DFT results

Calculations on the (110) surface of TaRu2In (P4/mmm) (6.7 Å film) with HSEsol yield a work function of 4.86 eV.
Calculations on a (001)-oriented film of magnesium tantalum germanide (MgTaGe) (about 14 Å thick (on the ordered crystal's own axes), with Al for the outermost Mg) with DFT (PBEsol) yield a work function of 4.50 eV.
With vdW-DF-C09, we obtain for intermetallic TaNbWMo(110) (#99) (4.5 Å film) a work function of 4.35 eV.
With DFT (LDA), we obtain for intermetallic Y5PdIn4(110) (#123) (7.4 Å film) a work function of 3.32 eV.
Calculations on the (101) surface plane of titanium nickel germanide (TiNiGe2) (#129) (10.1 Å film) with DFT (PBEsol) yield a work function of 4.74 eV.
With optPBE-vdW, we obtain for intermetallic MgScNi(10-10) (#189) (18.2 Å film) a work function of 3.50 eV.
With SOGGA, we obtain for intermetallic Ti2Nb5Mo(100) (#139) (9.1 Å film) a work function of 4.55 eV.
With DFT (PBEsol), we obtain for the (001) surface of V7W2Mo2 (C2/m) (17.1 Å film) a work function of 4.20 eV.
Calculations on the (100) surface of Sc3Se2S (Immm) (3.7 Å film) with DFT (LDA) yield a work function of 3.54 eV.
Calculations on the (010) surface of Mo2C (Pnnm) (10.4 Å film) with HISS yield a work function of 3.69 eV. Measurements on Mo2C (phase not stated) find a work function of 4.74 eV.
With PBEsol+SOC, we obtain for the (10-10) surface of BaCrS3 (P63/mmc) (5.7 Å film) a work function of 4.01 eV.
Calculations on intermetallic Ti3Rh(001) (#63) (8.8 Å film) with rev-vdW-DF2 yield a work function of 4.38 eV.
Calculations on a Sb_S center (site 3 of 3) in a sheet of Pt2S3Se (1 in 18) with DFT (PBEsol) (remark: doubtful) yield a work function of 5.91 eV.
Calculations on a (100)-oriented film of intermetallic FePtNi (about 8 Å thick (on the ordered crystal's own axes)) with hybrid DFT (HSE06) yield a work function of 4.73 eV.
Calculations on intermetallic CrCuAl(100) (#129) (8.8 Å film) with r²SCAN+rVV10 yield a work function of 4.10 eV.
Calculations on intermetallic Ru2Al3(110) (#139) (6.5 Å film) with DFT (LDA) yield a work function of 4.83 eV.